Computed values

bare (110)-oriented molybdenum surface, surface Mo atom (bonded to H and 10 Mo, and to C and Al of the adsorbate; 0.1 Å above the adsorbate-free surface's top heavy atom) beside the adsorbed product of the step AlMe2* → AlMe* + Me* (earlier: AlMe3 monomer dissociates at its bond to Me), adsorption density 0.89 nm⁻²
functional: r²SCAN on r²SCAN+rVV10 geometries
remark: the product may have lower forms
net Bader charge of the molybdenum atom in the ground state: -0.08 e
Bader charge on Mo in the core-hole state, including the charge of the hole: -0.52 e